Ca$_{2}$ZrMoO$_{6}$ (P$\bar{1}$) by r²SCAN+U → average spin moment m$_{s}$ per Mo site including the moments it induces 2 μB